Calculated properties

We ran r²SCAN on a Zn atom (bonded to 4 O; 3.94 Å from the defect) at interstitial H (charge +1; as a hydroxyl; nearest metals Zn at 2.2 Å, Zn at 2.5 Å, In at 2.6 Å, In at 2.6 Å and In at 2.8 Å) in amorphous oxide of In and Zn in the atomic ratio 1:2 (remark: such values missed their lab check; a learned potential made the glass) and found that its C_Q(⁶⁷Zn) is 13.9 MHz and its electric field gradient asymmetry parameter is 0.76. We ran LAK on r2SCAN geometries on a Zn atom (neighbours O at 1.98 and 2.10 Å; H at 1.56 Å; nearest metal Zn at 2.71 Å; 1.56 Å from the defect) at an O vacancy with one H 2.6 Å away (charge -1; as H on metal; the missing O was bonded to 4 Zn; the metals nearest to the vacant site are Zn at 1.5 Å, Zn at 1.6 Å, Zn at 1.8 Å, Zn at 2.1 Å and Zn at 3.5 Å) in amorphous Ga-Zn oxide (Ga:Zn = 1:2) (remark: such values missed their lab check; a learned potential made the glass; metals trap two of the electrons, and in HSE06 such forms are almost never as stable as charge +1; the sign means little, as η is near 1) and found that its C_Q(⁶⁷Zn) is 31.4 MHz and its electric field gradient asymmetry parameter is 0.96. We ran r2SCAN with semicore states on a Zn atom (bonded to 4 O at 1.90 to 2.09 Å) in amorphous In-Ga-Zn-O (In:Ga:Zn = 2:1:3) (pristine, quenched model 5) (remark: such values missed their lab check; a learned potential made the glass) and found that its C_Q(⁶⁷Zn) is 25.4 MHz. We ran LAK on r2SCAN geometries on a Zn atom (bonded to 4 O at 1.88 to 2.05 Å) in amorphous oxide of Ga and Zn in the atomic ratio 1:1 (pristine, quenched model 3) (remark: such values missed their lab check; a learned potential made the glass) and found that its C_Q(⁶⁷Zn) is 16.6 MHz. We ran HSE06 on r2SCAN geometries on a Zn atom (bonded to 5 O; 3.86 Å from the defect) at an O vacancy holding one H (charge +1; as H on metal; the missing O was bonded to 3 Ga; nearest metals Ga at 1.7 Å, Ga at 2.7 Å, Ga at 2.8 Å, Ga at 3.1 Å and Ga at 3.4 Å) in amorphous oxide of Ga and Zn in the atomic ratio 5:1 (remark: such values missed their lab check; a learned potential made the glass) and found that its C_Q(⁶⁷Zn) is -11.3 MHz. We ran r²SCAN on a Zn atom (bonded to 3 O and 1 H; to 4 O without the defect; 1.84 Å from the defect) at an O vacancy with one H 2.4 Å away (charge -1; as H on metal; the missing O was bonded to 4 Zn; the metals nearest to the vacant site are Zn at 1.6 Å, Zn at 1.6 Å, Zn at 1.8 Å, Zn at 2.3 Å and Zn at 3.2 Å) in amorphous oxide of Ga and Zn in the atomic ratio 1:5 (remark: such values missed their lab check; a learned potential made the glass; the structure isn't a minimum in HSE06; it may ionize in a larger cell; metals trap two of the electrons, and in HSE06 such forms are almost never as stable as charge +1) and found that its C_Q(⁶⁷Zn) is -16.8 MHz and its electric field gradient asymmetry parameter is 0.53. We ran r²SCAN on a Zn atom (bonded to 4 O; 3.90 Å from the defect) at interstitial H (charge -1; as a hydroxyl; nearest metals Ga at 2.4 Å, In at 2.7 Å, Ga at 2.8 Å, Ga at 3.0 Å and Ga at 3.0 Å) in amorphous In-Ga-Zn oxide (In:Ga:Zn = 3:2:1) (remark: such values missed their lab check; a learned potential made the glass; metals trap two of the electrons, and in HSE06 such forms are almost never as stable as charge +1) and found that its C_Q(⁶⁷Zn) is -23.3 MHz and its electric field gradient asymmetry parameter is 0.45. We ran r²SCAN on a Zn atom (bonded to 5 O; 3.82 Å from the defect) at an O vacancy holding one H (charge -1; as H on metal; the missing O was bonded to 1 In and 3 Zn; nearest metals Zn at 1.9 Å, Zn at 2.0 Å, Zn at 2.1 Å, In at 2.2 Å and Zn at 3.1 Å) in amorphous oxide of In and Zn in the atomic ratio 1:3 (remark: such values missed their lab check; a learned potential made the glass; it may ionize in a larger cell; metals trap two of the electrons, and in HSE06 such forms are almost never as stable as charge +1) and found that its C_Q(⁶⁷Zn) is 24.9 MHz and its electric field gradient asymmetry parameter is 0.45. We ran LAK on r2SCAN geometries on a Zn atom (bonded to 4 O; 3.27 Å from the defect) at an O vacancy holding two H (charge 0; as two H on metals; the missing O was bonded to 2 In and 2 Zn; nearest metals Zn at 2.1 Å, Zn at 2.1 Å, In at 2.2 Å, In at 2.8 Å and Zn at 3.2 Å) in amorphous In-Zn oxide (In:Zn = 1:5) (remark: such values missed their lab check; a learned potential made the glass) and found that its C_Q(⁶⁷Zn) is 19.6 MHz. When a Zn atom (bonded to 5 O; to 4 O without the defect; 3.84 Å from the defect) at an O vacancy holding one H (charge +1; as H on metal; the missing O was bonded to 3 Ga; nearest metals Ga at 1.8 Å, Ga at 1.9 Å, Ga at 2.8 Å, Ga at 3.5 Å and Ga at 3.7 Å) in amorphous Ga-Zn oxide (Ga:Zn = 2:1) is calculated with HSE06 on r2SCAN geometries (remark: such values missed their lab check; a learned potential made the glass; includes a lasting rearrangement of the glass), the C_Q(⁶⁷Zn) is -20.7 MHz. We ran HSE06 on r2SCAN geometries on a Zn atom (bonded to 4 O; 3.93 Å from the defect) at an O vacancy (charge 0; the missing O was bonded to 1 In, 1 Ga and 1 Zn; nearest metals Ga at 1.4 Å, Zn at 1.6 Å, In at 2.1 Å, Zn at 3.3 Å and Zn at 3.4 Å) in amorphous In-Ga-Zn oxide (In:Ga:Zn = 5:1:3) (remark: such values missed their lab check; a learned potential made the glass) and found that its C_Q(⁶⁷Zn) is -23.5 MHz. We ran r2SCAN with semicore states on a Zn atom (bonded to 4 O at 1.98 to 2.03 Å) in amorphous In-Ga-Zn-O (In:Ga:Zn = 2:3:1) (pristine, quenched model 5) (remark: such values missed their lab check; a learned potential made the glass; the sign means little, as η is near 1) and found that its C_Q(⁶⁷Zn) is 14.0 MHz. When a Zn atom (bonded to 4 O at 1.85 to 2.08 Å) in amorphous In-Ga-Zn oxide (In:Ga:Zn = 2:1:2) (defect-free, quenched sample 5) is calculated with r2SCAN with semicore states (remark: such values missed their lab check; a learned potential made the glass), the C_Q(⁶⁷Zn) is -30.3 MHz. When a Zn atom (bonded to 4 O; 3.68 Å from the defect) at an O vacancy holding one H (charge +1; as H on metal; the missing O was bonded to 4 In; nearest metals In at 2.1 Å, In at 2.1 Å, In at 2.5 Å, In at 2.9 Å and Zn at 3.7 Å) in amorphous In-Ga-Zn-O (In:Ga:Zn = 10:1:1) is calculated with LAK on r2SCAN geometries (remark: such values missed their lab check; a learned potential made the glass), the C_Q(⁶⁷Zn) is -16.5 MHz. We ran HSE06 on r2SCAN geometries on a Zn atom (neighbours O at 1.90, 1.94, 1.98 and 2.06 Å; nearest metal Ga at 2.74 Å; 2.34 Å from the defect) at interstitial H (charge +1; as a hydroxyl; nearest metals Zn at 2.3 Å, Zn at 2.4 Å, Zn at 2.5 Å, Ga at 2.6 Å and In at 2.9 Å) in amorphous InGaZnO4 generated with a cooling rate of 3 K/ps (remark: such values missed their lab check; a learned potential made the glass; includes a lasting rearrangement of the glass) and found that its C_Q(⁶⁷Zn) is 23.2 MHz and its electric field gradient asymmetry parameter is 0.71. We ran LAK on r2SCAN geometries on a Zn atom (bonded to 4 O; 3.38 Å from the defect) at an O vacancy (charge +2; the missing O was bonded to 2 In and 1 Ga; nearest metals Ga at 1.7 Å, In at 2.1 Å, In at 2.3 Å, In at 3.2 Å and Ga at 3.3 Å) in amorphous In-Ga-Zn-O (In:Ga:Zn = 3:1:1) (remark: such values missed their lab check; a learned potential made the glass) and found that its C_Q(⁶⁷Zn) is 22.4 MHz. We ran LAK on r2SCAN geometries on a Zn atom (bonded to 4 O; to 5 O without the defect; 3.19 Å from the defect) at interstitial H (charge -1; as H on metal; nearest metals In at 1.8 Å, In at 1.9 Å, Zn at 2.7 Å, Zn at 3.0 Å and In at 3.2 Å) in amorphous In-Ga-Zn oxide (In:Ga:Zn = 2:1:1) (remark: such values missed their lab check; a learned potential made the glass; usually not the lowest form at this charge) and found that its C_Q(⁶⁷Zn) is 30.8 MHz. We ran r2SCAN with semicore states on a Zn atom (bonded to 4 O at 1.89 to 2.02 Å) in amorphous In-Ga-Zn-O (In:Ga:Zn = 1:1:2) (pristine, quenched model 8) (remark: such values missed their lab check; a learned potential made the glass) and found that its C_Q(⁶⁷Zn) is 20.8 MHz. We ran LAK on r2SCAN geometries on a Zn atom (bonded to 4 O; 2.43 Å from the defect) at interstitial H (charge +1; as a hydroxyl; nearest metals Zn at 2.4 Å, In at 2.6 Å, In at 2.7 Å, In at 2.7 Å and Zn at 3.0 Å) in amorphous oxide of In and Zn in the atomic ratio 2:1 (remark: such values missed their lab check; a learned potential made the glass; includes a lasting rearrangement of the glass) and found that its C_Q(⁶⁷Zn) is -14.8 MHz. When a Zn atom (bonded to 4 O; 3.71 Å from the defect) at an O vacancy holding one H (charge +1; as H on metal; the missing O was bonded to 1 In and 2 Zn; nearest metals Zn at 1.8 Å, Zn at 1.9 Å, In at 2.4 Å, In at 3.4 Å and Zn at 3.5 Å) in amorphous oxide of In and Zn in the atomic ratio 1:1 is calculated with HSE06 on r2SCAN geometries (remark: such values missed their lab check; a learned potential made the glass), the C_Q(⁶⁷Zn) is 16.1 MHz. We ran LAK on r2SCAN geometries on a Zn atom (bonded to 5 O; to 4 O without the defect; 3.78 Å from the defect) at interstitial H (charge -1; as a hydroxyl; nearest metals Zn at 2.3 Å, Zn at 2.6 Å, In at 2.7 Å, In at 2.9 Å and In at 2.9 Å) in amorphous In-Ga-Zn-O (In:Ga:Zn = 5:1:6) (remark: such values missed their lab check; a learned potential made the glass; it may ionize in a larger cell; metals trap two of the electrons, and in HSE06 such forms are almost never as stable as charge +1; includes a lasting rearrangement of the glass; the sign means little, as η is near 1) and found that its C_Q(⁶⁷Zn) is 18.9 MHz.